Computed values

[RPBE on r2SCAN+rVV10 geometries] a shorted capacitor of polar (Pca21) Hf0.5Zr0.5O2 (001) on W(110) and under Mo(110), 8 cation planes thick, ordered alloy, bcc W and bcc Mo strained to fit the film, abrupt single-domain model, polarization counted from cubic fluorite (remark: not checked against measurements; sensitive to the k-mesh): difference between the polarities in the two interfaces' mean electron barrier (polarized up minus down) = -0.26 eV
[RPBE on r2SCAN+rVV10 geometries] TiC(001)/P4mm-KNbO3(001)/TiC(001) capacitor under short-circuit boundary conditions, 16 cation planes thick, ending in NbO2 below and KO above, rock-salt TiC strained to fit the film, abrupt single-domain model (remark: not checked against measurements; the electrode is strained by up to 8.1%; sensitive to the k-mesh; carriers spilled into the film in r2SCAN+rVV10, so barriers and fields reflect a pinned band edge, not the interface): difference between the polarities in the two interfaces' mean electron barrier (polarized up minus down) = -0.06 eV
[TASK on r2SCAN+rVV10 geometries] short-circuited W(110)/Hf0.5Zr0.5O2(001)/W(110) capacitor with a polar Pca2_1 film, 8 cation planes thick, ordered alloy, bcc W strained to fit the film, abrupt single-domain model, polarization counted from cubic fluorite, with 1 O added for each outermost cation at its top interface (remark: not checked against measurements): difference between the polarities in the two interfaces' mean electron barrier (polarized up minus down) = -0.64 eV
[TASK on r2SCAN+rVV10 geometries] a shorted capacitor of tetragonal (P4mm) PbTiO3 (001) between Pt(001) electrodes, 17 cation planes thick, ending in TiO2, fcc Pt strained to fit the film, abrupt single-domain model, with Hf in place of all the outermost cations at its top interface (remark: not checked against measurements): difference between the polarities in the two interfaces' mean electron barrier (polarized up minus down) = 0.92 eV
[TASK on r2SCAN+rVV10 geometries] short-circuited TiN(111)/Pca2_1-Hf0.5Zr0.5O2(001)/TiN(111) heterostructure with each electrode terminated by its Ti plane, 8 cation planes thick, ordered alloy, rock-salt TiN strained to fit the film, abrupt single-domain model, polarization counted from cubic fluorite, with 1/2 O added for each outermost cation at its top interface (remark: not checked against measurements): difference between the polarities in the two interfaces' mean electron barrier (polarized up minus down) = 0.09 eV
[RPBE on r2SCAN+rVV10 geometries] a shorted capacitor of polar (Pca21) Hf0.5Zr0.5O2 (111) between Ru(0001) electrodes, 6 cation planes thick, ordered alloy, hcp Ru strained to fit the film, abrupt single-domain model, polarization counted from cubic fluorite, with 1/2 O removed and 1/2 N added for each outermost cation at its top interface (remark: not checked against measurements): difference between the polarities in the two interfaces' mean electron barrier (polarized up minus down) = -0.13 eV, energy difference between the polarities (polarized up minus down) = -0.24 J/m²
[PBEsol on r2SCAN+rVV10 geometries] short-circuited metal-insulator-metal stack (metal: Al(111), insulator: wurtzite Al0.67Sc0.33N(0001)), 8 cation planes thick, ordered alloy with zigzag chains of the rarer cation, fcc Al strained to fit the film, abrupt single-domain model, with 1/3 N removed for each outermost cation at its top interface (remark: not checked against measurements; an electrode reconstructed): difference between the polarities in the two interfaces' mean electron barrier (polarized up minus down) = -0.22 eV, energy difference between the polarities (polarized up minus down) = 0.27 J/m²
[LDA on r2SCAN+rVV10 geometries] a shorted capacitor of tetragonal (P4mm) BaTiO3 (001) between Co-ended CoAl(001) electrodes, 16 cation planes thick, ending in TiO2 below and BaO above, CsCl-type CoAl strained to fit the film, abrupt single-domain model (remark: not checked against measurements; carriers spilled into the film in r2SCAN+rVV10, so barriers and fields reflect a pinned band edge, not the interface; sensitive to spin): difference between the polarities in the two interfaces' mean electron barrier (polarized up minus down) = 0.00 eV
[r2SCAN+rVV10] shorted capacitor of wurtzite Al0.67Sc0.33N (0001) on Pt(111) and under Ti-ended TiN(111), 8 cation planes thick, ordered alloy with zigzag chains of the rarer cation, fcc Pt and rock-salt TiN strained to fit the film, abrupt single-domain model (remark: not checked against measurements; the top electrode is strained by up to 5.6%): difference between the polarities in the two interfaces' mean electron barrier (polarized up minus down) = 0.34 eV, energy difference between the polarities (polarized up minus down) = 2.90 J/m², voltage on the top electrode that makes both polarities equally stable (to first order) = -1.29 V
[RPBE on r2SCAN+rVV10 geometries] short-circuited SrRuO3/PbTiO3/SrRuO3 (001) capacitor with a tetragonal P4mm film and RuO2-terminated electrodes, 17 cation planes thick, ending in PbO, cubic perovskite SrRuO3 strained to fit the film, abrupt single-domain model, with Sr in place of all the outermost cations at its top interface (remark: not checked against measurements; carriers spilled into the film in r2SCAN+rVV10, so barriers and fields reflect a pinned band edge, not the interface; sensitive to spin; a band edge is near the Fermi level in r2SCAN+rVV10, so carriers may spill into the film): difference between the polarities in the two interfaces' mean electron barrier (polarized up minus down) = -0.38 eV
[TASK on r2SCAN+rVV10 geometries] a shorted capacitor of polar (Pca21) Hf0.5Zr0.5O2 (001) between Mo(110) electrodes, 8 cation planes thick, ordered alloy, bcc Mo strained to fit the film, abrupt single-domain model, polarization counted from cubic fluorite, with 1/2 H added for each outermost cation at its top interface (remark: not checked against measurements): difference between the polarities in the two interfaces' mean electron barrier (polarized up minus down) = 0.30 eV